| Formula | Space group | System | Theory | Remark | Result |
|---|---|---|---|---|---|
| Hg4Cd4Se4TeS3 | Imm2 | - | MACE-MPA-0+D3(BJ) (machine-learned potential) | - | volume 29 A^3/atom |
| Ba2LaSbO6 | R-3 | Mg substituting for La, 1 in 4 | SevenNet-l3i5 (machine-learned potential) | - | energy of substitution 4.0 eV |
| 2H-molybdenum diselenide | #194 | neutral interstitial hydrogen atom, in the selenium-rich limit, using a cell of 24 atoms | r²SCAN+rVV10 | doubtful: it includes the strain energy of another functional's geometry | formation enthalpy 1.2 eV |
| MnCoP (manganese cobalt phosphide) | #62 | (010) slab, 3.4 Å thick film | DFT (PBE) | - | average DOS within approximately ±0.2 eV of the Fermi level 0.843 states/eV per atom; degree of spin polarisation around E$_{F}$ -17.61 %; maximum local spin moment 2.927 μ_B |